Simulation summary

bare Mo(110), C atom (in C11H10Co2O5; bonded to O and Co, and to 3 Mo of the surface; one of 4 alike) of the adsorbed product of the step CCTBA → CO* + C11H10Co2O5* (CCTBA dissociates at its Co-C bond), coverage 0.89 per nm²
functional: r²SCAN on r²SCAN+rVV10 geometries
remark: the product may have lower forms
Bader charge of C (ground state): 0.17 e
Bader charge of C (with the core hole, counting its charge): -0.49 e
adsorbate's gain of Bader electrons with the core hole (which overstates the charge transfer): 1.09
range of the initial-state C 1s shifts over the like atoms (highest less lowest): 0.36 eV

clean Ru(0001), C atom (bonded to H and 2 C) of intact adsorbed HfCp2Me2, coverage 0.99 per nm²
functional: r²SCAN on r²SCAN+rVV10 geometries
remark: partly dissociated, with a bond stretched by over 18%
Bader charge of C (ground state): -0.08 e
Bader charge of C (with the core hole, counting its charge): -1.25 e
adsorbate's gain of Bader electrons with the core hole (which overstates the charge transfer): 0.89

bare, unpassivated (110) GaAs, C atom (bonded to 3 H and C; one of 4 alike) of intact adsorbed Si(OEt)4, coverage 0.74 per nm²
functional: r²SCAN on r²SCAN+rVV10 geometries
Bader charge of C (ground state): 0.01 e
Bader charge of C (with the core hole, counting its charge): -1.13 e
adsorbate's gain of Bader electrons with the core hole (which overstates the charge transfer): 0.12
range of the initial-state C 1s shifts over the like atoms (highest less lowest): 0.46 eV

α-cristobalite SiO2(101) with 4.9 Q³ silanols/nm², C atom (in a molecule with no bond to the surface; bonded to H, 2 C and Ir; C-C 1.43 Å, C-Ir 2.27 Å; one of 4 alike) of intact adsorbed (1,5-cyclooctadiene)(ethylcyclopentadienyl)iridium, coverage 0.61 per nm²
functional: r²SCAN on r²SCAN+rVV10 geometries
Bader charge of C (ground state): -0.16 e
Bader charge of C (with the core hole, counting its charge): -1.24 e
adsorbate's gain of Bader electrons with the core hole (which overstates the charge transfer): 0.07
range of the initial-state C 1s shifts over the like atoms (highest less lowest): 0.16 eV

hydroxylated (0001) surface of α-Al2O3 with a bridging OH density of 15.3 nm⁻², C atom (bonded to 3 H and C; one of 3 alike) of intact adsorbed Ta(NtBu)(NMe2)3, coverage 0.73 per nm²
functional: r²SCAN on r²SCAN+rVV10 geometries
Bader charge of C (ground state): 0.04 e
Bader charge of C (with the core hole, counting its charge): -1.07 e
adsorbate's gain of Bader electrons with the core hole (which overstates the charge transfer): 0.09
range of the initial-state C 1s shifts over the like atoms (highest less lowest): 0.15 eV

clean (-111) face of HfO2 in the monoclinic phase, C atom (in C3H5O2; bonded to 3 H and C) of reacted EtCOOH (split into C3H5O2 (on Hf) and H (on O)), coverage 0.76 per nm²
functional: r²SCAN on r²SCAN+rVV10 geometries
remark: other products may be lower
Bader charge of C (ground state): 0.00 e
Bader charge of C (with the core hole, counting its charge): -1.10 e
adsorbate's gain of Bader electrons with the core hole (which overstates the charge transfer): 0.11

germanium (100) surface (2×1) whose dimers each carry one hydrogen atom and one OH group, with all the groups on the same side of the row, C atom (in C2H6In; bonded to 3 H and In; one of 2 alike) of the adsorbed product of the step O-H* + InMe3 → O-InMe2* + CH4, coverage 0.78 per nm²
functional: r²SCAN on r²SCAN+rVV10 geometries
remark: the product may have lower forms
Bader charge of C (ground state): -0.32 e
Bader charge of C (with the core hole, counting its charge): -1.19 e
adsorbate's gain of Bader electrons with the core hole (which overstates the charge transfer): 0.13

4H-SiC (P63mc), interstitial Pt, 4H polytype, charge 0
functional: r2SCAN
Bader charge of C (one atom 2.0 Å from the defect's centre, the lower in value of 2 sorts there): -2.31 e
Bader charge of C (one atom 2.0 Å from the defect's centre, the higher in value of 2 sorts there): -2.24 e
Bader charge of Si (one atom 2.1 Å from the defect's centre): 2.54 e
Bader charge of C (one atom 2.2 Å from the defect's centre): -2.48 e
Bader charge of Si (one atom 2.3 Å from the defect's centre, the lower in value of 2 sorts there): 2.64 e
Bader charge of Si (one atom 2.3 Å from the defect's centre, the higher in value of 2 sorts there): 2.71 e